DFT results

Task: estimate the PBEsol+DMFT result for a neutral P-on-B antisite defect (P_B) in Co₂LaBP (I4mm, no. 107) (25-atom cell).
Answer: largest paramagnetic-state d-shell local moment at long times 0.153 Bohr magnetons and maximum equal-time d-shell moment 1.401 Bohr magnetons

Task: estimate the PBEsol+DMFT result for Ni₂La₃N₃SbP (Cmcm, no. 63).
Answer: largest paramagnetic-state d-shell local moment at long times 0.000 Bohr magnetons, maximum equal-time d-shell moment 0.729 Bohr magnetons and quasiparticle mass renormalization 1.018

Q: What does PBEsol+DMFT give for a Zn-on-Co substitution (Zn_Co) in FeCo₂Si (Fm3̄m, no. 225) (1 in 16)?
A: The largest paramagnetic-state d-shell local moment at long times is 2.499 Bohr magnetons and the maximum equal-time d-shell moment is 2.708 Bohr magnetons.

Task: estimate the PBEsol+DMFT result for the (110) surface of half-Heusler TaCoSn (F-43m) (4.2 Å film).
Answer: largest paramagnetic-state d-shell local moment at long times 0.107 Bohr magnetons, maximum equal-time d-shell moment 1.417 Bohr magnetons and quasiparticle mass renormalization 1.102

Q: What does PBEsol+DMFT give for Y2ZrCo2 (Immm)?
A: The largest paramagnetic-state d-shell local moment at long times is 0.119 Bohr magnetons, the maximum equal-time d-shell moment is 1.427 Bohr magnetons and the quasiparticle mass renormalization is 1.160.

Task: estimate the PBEsol+DMFT result for Al₁₆Rh₇Ti₆ (Fm3̄m, no. 225).
Answer: largest paramagnetic-state d-shell local moment at long times 0.207 Bohr magnetons and maximum equal-time d-shell moment 1.651 Bohr magnetons

Q: What does PBEsol+DMFT give for Hf3ZrCo4 (R-3m)?
A: The largest paramagnetic-state d-shell local moment at long times is 0.552 Bohr magnetons and the maximum equal-time d-shell moment is 1.511 Bohr magnetons.

Q: What does PBEsol+DMFT give for a Heusler AlCo₂Ta(110) slab (4.2 Å film)?
A: The largest paramagnetic-state d-shell local moment at long times is 0.212 Bohr magnetons, the maximum equal-time d-shell moment is 1.440 Bohr magnetons and the quasiparticle mass renormalization is 1.260.

Task: estimate the PBEsol+DMFT result for Mo substituting for Fe (next to 4 Fe and 8 Ni) in Fe5Pt2PdNi2 (P4mm) (20% Mo).
Answer: largest paramagnetic-state d-shell local moment at long times 2.665 Bohr magnetons and maximum equal-time d-shell moment 2.854 Bohr magnetons

Task: estimate the PBEsol+DMFT result for the (001) surface of Mo4AlS8 (I-4m2) (4.8 Å film).
Answer: largest paramagnetic-state d-shell local moment at long times 0.205 Bohr magnetons, maximum equal-time d-shell moment 1.690 Bohr magnetons and quasiparticle mass renormalization 1.240

Task: estimate the PBEsol+DMFT result for Rh₄MnTi₃ (P4/mmm, no. 123) (remark: not the ground state).
Answer: largest paramagnetic-state d-shell local moment at long times 3.775 Bohr magnetons and maximum equal-time d-shell moment 3.897 Bohr magnetons

Q: What does PBEsol+DMFT give for an Au-on-Pd substitution (Au_Pd) (site 3 of 3) in Pd₅Pt₃ (R3̄m, no. 166) (1 in 20)?
A: The largest paramagnetic-state d-shell local moment at long times is 0.106 Bohr magnetons and the maximum equal-time d-shell moment is 0.743 Bohr magnetons.